DFT results

We ran WC on tetragonal PdSi2 [I4/mcm, #140] and found that its electronic DOS in a window of about ±0.2 eV centered on the Fermi energy is 0.371 states/eV per atom.
When tetragonal Fe3GaSi2 [P4/mmm, #123] is calculated with r²SCAN, the atomic volume is 10.6 Å³/atom.
When monoclinic AsBa4BiHg2Sb2 [Pm, #6] is calculated with GGA-PBEsol, the ΔH_f is -0.82 eV per atom.
When rhombohedral As2Ga3In2N3 [R3m, #160] is calculated with r²SCAN, the calculated density is 6.055 g cm⁻³, the mean nearest-neighbour distance is 2.126 Å, the unit-cell parameter a is 3.620 Å, the c is 45.72 Å and the average nearest-neighbor distance at the 4-coordinate N site is 2.127 Å.
When AlB4N5 [R3m] is calculated with PET-MAD-S 1.6 (machine-learned potential), the G_Hill is 243.3 GPa, the modulus of elasticity (Hill average) is 579.0 GPa, the elastic constant C11 is 674.1 GPa, the elastic constant C12 is 129.8 GPa, the elastic constant C13 is 81.43 GPa and the elastic constant C33 is 876.5 GPa.
We ran HSE on tetragonal Cu6GaHf [P4/mmm, #123] and found that its electronic DOS in a window of about ±0.2 eV centered on the Fermi energy is 0.371 states/eV per atom.
When MgLaCu2 [R-3m] is calculated with GGA-PBEsol, the atomic volume is 20.2 Å³/atom.
When tetragonal In2S4Te [I4/m, #87] is calculated with revM11, the calculated bandgap energy is 7.31 eV.
We ran LDA on orthorhombic CsGaHg2Se4 [I222, #23] and found that its calculated bandgap energy is 1.03 eV.
We ran HSE on tetragonal Ir2NbRu [P4/mmm, #123] (remark: without LO-TO splitting) and found that its top zone-centre optical mode is 201 cm^-1.
When trigonal Al2LaMgZn2 [P-3m1, #164] is calculated with PBEsol+D3(BJ), the atomic volume is 19.1 Å³/atom.
We ran rev-vdW-DF2 on Sb2Se2Te [R3m] (+1% uniaxial strain along [0001], other dimensions held) and found that its mean nearest-neighbour distance is 2.935 Å, its d_min(Sb–first shell) is 2.845 Å and its distance from antimony to the furthest atom in its first coordination sphere is 3.044 Å.